First-principles data

We ran rev-vdW-DF2 on SiN(CH3)2 adsorbed on Ni/Si-terminated NiSi(010) (axes b < a < c) and found that its minimum bond length from adsorbed-species nitrogen to surface silicon is 1.92 angstrom, its minimum bond length from adsorbed-species silicon to surface nickel is 2.26 angstrom, its minimum Si(ads)-Si(surf) bond distance is 2.36 angstrom, its maximum C-N bond length within the adsorbate is 1.49 angstrom and its d_N–Si of the adsorbed species is 1.99 angstrom. When the SiH$_{2}$I$_{2}$* → SiH$_{2}$I* + I* step on Si-terminated CoSi$_{2}$(111) at an N,N'-diisopropylacetamidinate (iPr-amd) precoverage of 1.3 nm⁻² (1.49 nm² cell, iPr-amd: N,N'-diisopropylacetamidinate) is calculated with rev-vdW-DF2, the silicon-iodine distance in the activated complex (bond being broken) is 2.78 angstrom, the absolute value of the transition-state imaginary frequency, frozen slab is 13 cm-1, the Bader charge on the adsorbate in the transition state (net) is -0.45 e and the ZPVE correction to the forward barrier height is -0.03 eV. When gaseous HfCl3(OSiMe3) (name: trichloro(trimethylsiloxo)hafnium) is calculated with G0W0@ωB97X-D3(BJ)//ωB97X-D3(BJ) (remark: not checked against measurements), the binding energy of occupied level 7 counted down from the HOMO, degenerate levels counted once is 13.6 eV, the binding energy of occupied level 8 counted down from the HOMO, degenerate levels counted once is 13.8 eV, the binding energy of occupied level 9 counted down from the HOMO, degenerate levels counted once is 14.0 eV, the binding energy of occupied level 10 counted down from the HOMO, degenerate levels counted once is 14.4 eV, the binding energy of occupied level 11 counted down from the HOMO, degenerate levels counted once is 14.8 eV and the binding energy of occupied level 12 counted down from the HOMO, degenerate levels counted once is 15.1 eV. We ran r2SCAN-D4/SMD//B3LYP-D4 on Si–O bond cleavage in Si(OSiH$_{3}$)(OH)$_{2}$-OSiH$_{3}$ (a cluster model of SiO$_{2}$) by F⁻ in aqueous solution (2 additional explicit H₂O, etchant at 1 mol L⁻¹, associative reaction path) (remark: this method missed its lab check) and found that its Gibbs free energy of the reactant complex relative to the separated reactants at 25 °C is -3.9 kJ mol⁻¹, its ΔG of TS1 for Si-F bond formation at 25 °C with respect to the separate reactants is 13.6 kJ mol⁻¹, its free energy of the adduct intermediate relative to the isolated reactants at 25 °C is 7.2 kJ mol⁻¹, its ΔG of TS2 vs. separated reactants (Si–O cleavage, 25 °C) is 40.3 kJ mol⁻¹ and its Gibbs free energy of the product complex relative to the separated reactants at 25 °C is 9.7 kJ mol⁻¹. When Si$_{2}$H$_{6}$ on Me-amd-precovered Ir(111) (2.5 Me-amd/nm²) (1.61 nm² cell, Me-amd: N,N'-dimethylacetamidinate) is calculated with rev-vdW-DF2 (remark: this method missed its lab check on clean surfaces; it may split as it lands), the adsorbate binding energy (negative = attractive) is -0.44 eV. When a Zr atom (in C6H18N3Zr; bonded to 3 N, and to 3 O of the surface) of the adsorbed product of the step O-H* + Zr(NMe2)4 → O-Zr(NMe2)3* + HNMe2 on (001)-oriented monoclinic ZrO$_{2}$ after surface hydroxylation (7.5 × 10¹⁴ OH/cm² in bridging sites) (adsorption density 0.93 nm⁻²) is calculated with r2SCAN ΔSCF on r2SCAN+rVV10 geometries (remark: not checked against measurements; the product may have lower forms; less sure for a transition metal in a compound), the core-level Zr 3d5/2 binding-energy shift relative to Zr bonded to 4 N in gaseous Zr(NMe2)4 is 0.42 eV, the initial-state part of the Zr 3d5/2 shift (relative to Zr bonded to 4 N in gaseous Zr(NMe2)4) is 1.27 eV and the final-state (screening) part of the Zr 3d5/2 shift (relative to Zr bonded to 4 N in gaseous Zr(NMe2)4) is -0.85 eV. When a Ga atom (neighbours O at 1.80, 1.84, 1.84 and 1.89 Å; nearest metal Zn at 2.99 Å) in In-Ga-Zn oxide (amorphous, 2:1:2 metal atomic ratio) (undefected host, quenched structure no. 6) is calculated with r2SCAN ΔSCF (remark: not checked against measurements; a learned potential made the glass), the Ga 2p XPS binding energy shift vs. the mean over Ga atoms in the defect-free film is 0.03 eV. When K on Y's site in YAl3N4 in Cm (an ordered alloy, in the growth that favours it most, with chemical potentials relative to the elements of 0 eV for K and -2.89 eV for Y) is calculated with r2SCAN with HSE06 band edges (remark: the host itself is unstable; the chemical potentials are unsure; not checked against measurements), the formation energy (charge +3, Fermi level at VBM) is 1.99 eV, the formation energy (charge +1, Fermi level at VBM) is 3.79 eV, the formation energy (charge 0, Fermi level at VBM) is 4.93 eV, the formation energy (charge -1, Fermi level at VBM) is 6.47 eV, the formation energy (charge -2, Fermi level at VBM) is 8.46 eV and the defect formation energy at mid-gap is 4.62 eV. We ran r2SCAN+rVV10 on a freestanding (-111)-oriented monoclinic ZrO$_{2}$ (P21/c) thin film with a thickness of 6 cation layers (Y-doped on Zr sites in a 2×1 cell, 2 Y and 1 O vacancy per 89 Å² cell, bare, dopants in the middle layers) (remark: not checked against measurements) and found that its effective coordination number averaged over Y sites is 6.3, its mean Y–ligand bond length is 2.255 angstrom, its average Bader charge of Y is 2.23 e, its minimum Y–Y separation is 3.52 angstrom, its shortest Y–V_O distance is 2.04 angstrom and its avg. bond-vector change (far from dopants) is 0.03 angstrom. We ran r2SCAN+rVV10 on the etch step (*Ge)Si(OH)3 + HF(g) + H2O(g) → *GeH + H2O(g) + SiF(OH)3(g) (HF breaking the last Si-Ge back bond, with H2O as the proton's relay) on Ge(111), with one H on each top Ge atom (1.25 nm² cell) and found that its dipole moment change Δμ$_{z}$ per cell (z pointing out of the surface, after minus before the step, any volatile product removed) is -0.08 e Å. When the band of the antisymmetric N-H stretch of weakly hydrogen-bonded NH2 bonded to Si (5 modes per cell) at the reacting site before the step Ru(dmbd)(CO)3 → Ru(dmbd)(CO)2* + CO (dmbd = 2,3-dimethylbutadiene) on β-Si3N4(0001) with 6.0 NH2 and 6.0 NH per nm² (1.5 nm² cell) is calculated with PBEsol (remark: not checked against measurements), the IR intensity per cell from the dynamic dipole normal to the surface is 38 km/mol. We ran PBEsol on Ag at the coincidence interface of Ru(0001) with O-terminated α-quartz SiO2(0001) (one solute atom per 0.82 nm², matched at 13:4 surface cells, rotated by 13.9°, SiO2 strained by -0.9% and -0.9%) (remark: the same calculation in r2SCAN missed its lab check; an idealized interface, with no sites tried inside the SiO2; the fracture surfaces are metastable; the bare oxygen-rich face may have a lower form) and found that its solute-induced change in the work of separation per solute atom in the Rice-Wang model, solute on the Ru side after fracture (negative = embrittling) is -0.25 eV. When a C atom (bonded to H and 2 C) of intact adsorbed hexafluoroacetylacetone (enol) on aminated m-HfO$_{2}$(001) surface with bridging NH$_{2}$ and bridging OH coverages of 3.8 and 3.8 nm⁻², respectively (adsorption density 0.95 nm⁻²) is calculated with r2SCAN ΔSCF on r2SCAN+rVV10 geometries (remark: not checked against measurements; the surface is metastable, as it has a lower form; at best metastable, as a reacted form is lower; a bond of the surface opens), the C 1s CLS (ref. C bonded to H and 2 C in Hhfac gas) is -2.78 eV, the initial-state part of the C 1s shift (relative to C bonded to H and 2 C in gaseous Hhfac) is -1.61 eV and the final-state (screening) part of the C 1s shift (relative to C bonded to H and 2 C in gaseous Hhfac) is -1.17 eV. We ran r2SCAN+rVV10 on r2SCAN geometries on amorphous ZrSiO$_{4}$ with one added Mo atom (charge +2, Fermi level at the gap centre, ⟨lowest-energy site⟩ averaged over the simulation cells) (remark: not checked against measurements; a learned potential made the glass) and found that its solution energy relative to bulk Mo is 1.10 eV and its solution energy relative to a free Mo atom is -4.88 eV. When a substitutional Cr impurity at the Zn site in zinc blende ZnS in #216 (spin magnetic moments of 3 and 4 μB in charge states +1 and 0, respectively) is calculated with r²SCAN (remark: from an extrapolated curve; such barriers missed their lab check, and real ones can be far lower), the electron capture barrier E$_{b}$ (classical, CCD, initial charge state q = +1) is 1.52 eV and the classical thermal barrier for hole capture from the 1D configuration-coordinate model, starting charge state 0 is 0.12 eV. We ran optB86b-vdW on r2SCAN geometries on Cr solute in HfN in #225 (chemical potentials bounded by the elemental phases or spontaneous vacancy formation, competing compounds not considered) (remark: not checked against measurements) and found that its equilibrium interstitial diffusion activation energy Q in the Hf-rich limit, measured from its lowest-energy site is 6.14 eV and its equilibrium interstitial diffusion activation energy Q in the N-rich limit, measured from its lowest-energy site is 7.80 eV.